bare Co(0001), reaction CoCp2 → C10H9Co* + H* (by C-H scission; CoCp2 = bis(cyclopentadienyl)cobalt) at a full inhibitor layer of acetylacetone (enol) (bound by Hacac → C5H7O2* + ½ H2; 2.7 per nm²), 1.47 nm² cell by r²SCAN+rVV10 (remark: the inhibitors move aside, over an unknown barrier) -> Bader charge of the reacting Co atom at the transition state 0.12 e, Bader charge of the reacting C atom at the transition state -0.30 e, Bader charge of the reacting H atom at the transition state -0.08 e